Simulation summary

Formula & Symmetry & Theory & Result & expt. \\
\hline
LiClO4·H2O & C2/c & r2SCAN meta-GGA & modulus of rigidity (G) 17.6 GPa; tensile modulus 43.9 GPa; Poisson's ratio 0.25; ρ$_{calc}$ 2.28 g/cm^3; bulk modulus B 28.7 GPa; A^U 0.13 & - \\
Ca2LaRuO6 & P21/c & r2SCAN meta-GGA & effective electron mass in the b direction 2.5 m₀; conduction-band effective mass 18° off the bc-plane normal 6.2 m₀; effective mass m$_{n}$* for electrons 18° away from the c axis 31 m₀ & - \\
orthorhombic DyPdGa$_{2}$ & Cmcm & r2SCAN meta-GGA & imaginary part of the dielectric constant due to interband transitions at 3 eV 11; imaginary part of the dielectric constant due to interband transitions at 5 eV 10 & - \\
Li5H4F & R-3m & HSE06 hybrid DFT & computed lowest direct bandgap 4.71 eV; computed E$_{g}$ (with SOC) 4.71 eV & - \\
hexagonal Tm$_{5}$Ir$_{3}$ & P6$_{3}$/mcm & r2SCAN meta-GGA & ρλ along the worst axis 33.1 ×10⁻¹⁶ Ω m² & - \\
monoclinic KPb$_{2}$ScCl$_{8}$ & P2/m & r²SCAN+rVV10 & valence-band separation E$_{v1}$ − E$_{v2}$ 0.14 eV & - \\
CuPO4 & I-4 & r2SCAN meta-GGA & volume 11.8 A^3/atom & - \\
Rb2HgPuO6 & C2/m & r2SCAN meta-GGA & shortest Pu–O bond length 1.87 Å; shortest Hg–O bond length 1.98 Å; shortest Rb–O bond length 3.05 Å & - \\
hexagonal Zr$_{3}$RhIrAuZn$_{3}$ & P$\bar{6}$ & r2SCAN meta-GGA & electric field gradient V$_{zz}$ at Zr 4.75 ×10²¹ V/m²; EFG asymmetry parameter η at the Zr site 0.49; magnitude of the Zr quadrupole coupling constant 20.2 MHz; highest NQR transition frequency for Zr 5.82 MHz; electric field gradient V$_{zz}$ at Rh 13.0 ×10²¹ V/m²; EFG asymmetry parameter η at the Rh site 0.00 & - \\
trigonal Pt$_{2}$SbTe$_{3}$ & P$\bar{3}$m1 & r²SCAN+rVV10 & absorption cross section per unit volume of a small sphere in water from 400 to 700 nm 14 μm²/μm³; absorption cross section per unit volume of a small sphere in water from 700 to 1350 nm 4.1 μm²/μm³ & - \\
monoclinic LiBa$_{2}$Fe$_{2}$N$_{3}$ & C2/c & r²SCAN with spin–orbit coupling & magnetocrystalline anisotropy constant 0.054 MJ/m³; E$_{MAE}$ 0.023 meV per magnetic atom & - \\
Li2ZnGeSe4 & Pc & r2SCAN meta-GGA & bulk modulus B$_{0}$ 37 GPa & - \\
rhombohedral PdPtCuAg & R3m & r2SCAN meta-GGA & bulk modulus B$_{0}$ 175 GPa & - \\
trigonal KLiIrBr$_{6}$ & P$\bar{3}$1c & r²SCAN+rVV10 & EFG asymmetry parameter η at the Br site 0.16; magnitude of the Br quadrupole coupling constant 338 MHz; highest NQR transition frequency for Br 170 MHz & - \\
monoclinic La$_{6}$ON$_{5}$ & C2/m & r2SCAN meta-GGA & N(E$_{F}$) 0.17 per eV per atom & - \\
CaAuGa3 & I4mm & r2SCAN meta-GGA & spectral position of the reflectivity minimum 440 nm; reflectance R(λ$_{dip}$) 55 % & - \\
cubic LuPdCuCd & F$\bar{4}$3m & r2SCAN meta-GGA & unscreened Drude plasma energy 6.59 eV; energy of the lowest plasmon mode 12.05 eV; localized surface plasmon resonance quality factor −ε$_{1}$/ε$_{2}$ at 633 nm 3.3; fraction of incident sunlight absorbed by an opaque specimen 24 %; VLT (10 nm film) 64 %; average interband dielectric loss factor ε″ over the 800–2500 nm band 34 & - \\
KCdMnCl5 & C2/c & r²SCAN+U+rVV10 & largest spin magnetic moment in an atom-centered sphere 4.33 Bohr magnetons & - \\
tetragonal Zr$_{2}$CrPd & P4/mmm & r2SCAN meta-GGA & total magnetic moment per atom 0.32 μB/atom & - \\
hexagonal KLiCdH$_{4}$ & P6$_{3}$ & r2SCAN meta-GGA & volume 16.0 A^3/atom & - \\
La2MgIn3 & Fmmm & r2SCAN meta-GGA & volume 28.3 A^3/atom & - \\
tetragonal Hf$_{5}$MnFe$_{4}$ & P4/mmm & r2SCAN meta-GGA & ρλ along the worst axis 59.1 ×10⁻¹⁶ Ω m² & - \\
tetragonal WPd$_{6}$In & P4/mmm & r2SCAN meta-GGA & modulus of rigidity (G) 76.6 GPa; tensile modulus 203 GPa; Poisson's ratio 0.32; ρ$_{calc}$ 12.6 g/cm^3; bulk modulus B 190 GPa; A^U 0.27 & - \\
monoclinic GaSe & C2/m & r²SCAN+rVV10 shifted to the HSE06 gap & long-wavelength limit of the optical refractive index n$_{∞}$ 2.69; high-frequency relative permittivity 7.22; index of refraction at 589 nm 2.94; double refraction at long wavelengths 0.069; refractive-index anisotropy at 589 nm 0.125; photon energy hν at the 1 per micron onset of direct absorption 2.33 eV & GaSe (phase not stated): refractive index = 2.6 (mid-infrared), electronic permittivity = 7.443 (high frequency), size of the birefringence = 0.376 (at 10600 nm) \\
monoclinic MgNbF$_{6}$ & C2/m & r2SCAN meta-GGA & computed electronic band gap 0.77 eV & - \\
RbCuPaS3 & Cmcm & r²SCAN+rVV10 & electron density-of-states effective mass 9.1 m₀; effective density of states in the conduction band at 300 K 6.9e+20 cm^-3; energy of the next same-spin conduction band above the lowest conduction band 0.00 eV; hole effective mass m$_{p}$* 39 m₀; m*$_{DOS}$,h 22 m₀; valence-band effective DOS at 300 K 2.6e+21 cm^-3 & - \\
tetragonal MnNi$_{14}$Al & P4/mmm & r2SCAN meta-GGA & saturation magnetization 0.83 T; spin polarization P at the Fermi energy -70 % & - \\
cubic PdGa & P2$_{1}$3 & r2SCAN meta-GGA & CIE 1976 lightness 82; a* (CIELAB colour) -6; b* 7; colour coordinate C* (CIELAB) 9 & - \\
SrCo3Si2 & P6/mmm & r2SCAN meta-GGA & electron occupation of the 3d subshell per cobalt atom 8.1; centre of gravity of the occupied Co 3d states with respect to the Fermi energy -1.53 eV; electron occupation of the 3p subshell per silicon atom 3.1; centre of gravity of the occupied Si 3p states with respect to the Fermi energy -3.77 eV & - \\
SrFe3Cr9O19 & P63/mmc & r²SCAN+U & volume 10.5 A^3/atom & - \\
monoclinic BiPdO$_{3}$ & P2$_{1}$/m & r²SCAN shifted to the HSE06 gap & long-wavelength limit of the optical refractive index n$_{∞}$ 3.16; high-frequency relative permittivity 9.98; index of refraction at 589 nm 4.04; double refraction at long wavelengths 0.128; refractive-index anisotropy at 589 nm 0.255; photon energy hν at the 1 per micron onset of direct absorption 1.59 eV & - \\
Y3MgIr2PtZn2 & Amm2 & r2SCAN meta-GGA & imaginary part of the dielectric constant due to interband transitions at 3 eV 15; imaginary part of the dielectric constant due to interband transitions at 5 eV 6.8 & - \\